With r2SCAN, we obtain for Sc2Pd2Al3 (space group C2/m) an interband ε2 (0.5 eV) of 69, an interband ε2 (0.75 eV) of 45, an interband ε2 (1 eV) of 39, an interband ε2 (1.25 eV) of 32, an interband ε2 (1.5 eV) of 22 and an interband ε2 (2 eV) of 15. Calculations on Sc8C3ON3 (space group R-3m) with r2SCAN yield an interband ε2 (3 eV) of 6.3 and an interband ε2 (5 eV) of 6.0. With r2SCAN, we obtain for ScAu₅Zn₆ (space group No. 71) an interband ε2 (3 eV) of 11 and an interband ε2 (5 eV) of 4.8. Calculations on Nb₂Co₃Zn (space group No. 194) with r2SCAN yield an interband ε2 (0.5 eV) of 87, an interband ε2 (0.75 eV) of 63, an interband ε2 (1 eV) of 46, an interband ε2 (1.25 eV) of 41, an interband ε2 (1.5 eV) of 36 and an interband ε2 (2 eV) of 32. Calculations on SrLa₂MgN (space group No. 123) with r2SCAN+rVV10 yield an interband ε2 (0.5 eV) of 51, an interband ε2 (0.75 eV) of 36, an interband ε2 (1 eV) of 13, an interband ε2 (1.25 eV) of 8.5, an interband ε2 (1.5 eV) of 16 and an interband ε2 (2 eV) of 13. Calculations on Y2Mg2Pd3 (space group C2/m) with r2SCAN yield an interband ε2 (0.5 eV) of 79, an interband ε2 (0.75 eV) of 55, an interband ε2 (1 eV) of 39, an interband ε2 (1.25 eV) of 24, an interband ε2 (1.5 eV) of 17 and an interband ε2 (2 eV) of 10. With r2SCAN, we obtain for Y3ThP4 (space group Cmmm) an interband ε2 (0.5 eV) of 2.3, an interband ε2 (0.75 eV) of 0.68, an interband ε2 (1 eV) of 0.24, an interband ε2 (1.25 eV) of 0.16, an interband ε2 (1.5 eV) of 1.0 and an interband ε2 (2 eV) of 6.8. With r2SCAN, we obtain for V-phase Sc₂AlSi₂ an interband ε2 (0.5 eV) of 32, an interband ε2 (0.75 eV) of 29, an interband ε2 (1 eV) of 25, an interband ε2 (1.25 eV) of 25, an interband ε2 (1.5 eV) of 21 and an interband ε2 (2 eV) of 22. With r2SCAN, we obtain for TiTa₂Au (space group No. 99) an interband ε2 (0.5 eV) of 93, an interband ε2 (0.75 eV) of 61, an interband ε2 (1 eV) of 35, an interband ε2 (1.25 eV) of 31, an interband ε2 (1.5 eV) of 28 and an interband ε2 (2 eV) of 19. With r2SCAN, we obtain for MnB₄ (space group No. 58) an interband ε2 (3 eV) of 17 and an interband ε2 (5 eV) of 12. Calculations on Ti2MoAl (space group P4/mmm) with r2SCAN yield an interband ε2 (3 eV) of 23 and an interband ε2 (5 eV) of 9.7. With r2SCAN, we obtain for Tb2Al (space group Pnma) an interband ε2 (3 eV) of 14 and an interband ε2 (5 eV) of 5.0. With r2SCAN, we obtain for Cu₃FeS₈ (space group No. 148) an interband ε2 (3 eV) of 8.6 and an interband ε2 (5 eV) of 4.9. With r2SCAN, we obtain for Sc3Zr2Al (space group Cmmm) an interband ε2 (0.5 eV) of 66, an interband ε2 (0.75 eV) of 49, an interband ε2 (1 eV) of 45, an interband ε2 (1.25 eV) of 39, an interband ε2 (1.5 eV) of 32 and an interband ε2 (2 eV) of 19. Calculations on La₃YCu₂ (space group No. 26) with r2SCAN yield an interband ε2 (3 eV) of 8.4 and an interband ε2 (5 eV) of 6.0. With r2SCAN, we obtain for Zr₃TiN₄ (space group No. 221) an interband ε2 (3 eV) of 1.7 and an interband ε2 (5 eV) of 5.9. With r2SCAN, we obtain for MgPd2Pt4 (space group C2/m) an interband ε2 (3 eV) of 11 and an interband ε2 (5 eV) of 4.7. With r2SCAN, we obtain for Ti₂ZnB₂ (space group No. 65) an interband ε2 (3 eV) of 14 and an interband ε2 (5 eV) of 9.5. With r2SCAN, we obtain for ScHf₃Pt₄ (space group No. 6) an interband ε2 (0.5 eV) of 61, an interband ε2 (0.75 eV) of 40, an interband ε2 (1 eV) of 29, an interband ε2 (1.25 eV) of 20, an interband ε2 (1.5 eV) of 17 and an interband ε2 (2 eV) of 17. Calculations on Pr₂Cu₂Cd (space group No. 12) with r2SCAN yield an interband ε2 (3 eV) of 11 and an interband ε2 (5 eV) of 6.1. Calculations on ZrZn₂₂ (space group No. 227) with r2SCAN yield an interband ε2 (3 eV) of 21 and an interband ε2 (5 eV) of 3.5. Calculations on ThRhP (space group No. 194) with r2SCAN yield an interband ε2 (3 eV) of 18 and an interband ε2 (5 eV) of 11. Calculations on NbPd₃ (space group No. 194) with r2SCAN yield an interband ε2 (3 eV) of 27 and an interband ε2 (5 eV) of 7.3. With r2SCAN, we obtain for Ca₃Pd₃Zn (space group No. 63) an interband ε2 (3 eV) of 6.1 and an interband ε2 (5 eV) of 4.3. With r2SCAN, we obtain for Hf₂MnPt (space group No. 123) an interband ε2 (0.5 eV) of 33, an interband ε2 (0.75 eV) of 18, an interband ε2 (1 eV) of 22, an interband ε2 (1.25 eV) of 19, an interband ε2 (1.5 eV) of 18 and an interband ε2 (2 eV) of 23. With r2SCAN, we obtain for CuInGa (space group No. 47) an interband ε2 (0.5 eV) of 71, an interband ε2 (0.75 eV) of 35, an interband ε2 (1 eV) of 29, an interband ε2 (1.25 eV) of 37, an interband ε2 (1.5 eV) of 44 and an interband ε2 (2 eV) of 40. Calculations on Rb₃Y₂HfS₆ (space group No. 12) with r2SCAN+rVV10 yield an interband ε2 (3 eV) of 0.27 and an interband ε2 (5 eV) of 3.4. Calculations on TiAl₃ (space group No. 139) with r2SCAN yield an interband ε2 (3 eV) of 19 and an interband ε2 (5 eV) of 19. Calculations on Sn₅As₄S (space group No. 139) with r2SCAN yield an interband ε2 (3 eV) of 15 and an interband ε2 (5 eV) of 3.2. With r2SCAN, we obtain for Ba₂Ag₃Sn₆ (space group No. 189) an interband ε2 (0.5 eV) of 81, an interband ε2 (0.75 eV) of 47, an interband ε2 (1 eV) of 29, an interband ε2 (1.25 eV) of 32, an interband ε2 (1.5 eV) of 29 and an interband ε2 (2 eV) of 24. Calculations on Y₄Ru₃In (space group No. 123) with r2SCAN yield an interband ε2 (3 eV) of 11 and an interband ε2 (5 eV) of 9.0. Calculations on ScNbPd14 (space group P4/mmm) with r2SCAN yield an interband ε2 (3 eV) of 16 and an interband ε2 (5 eV) of 6.2.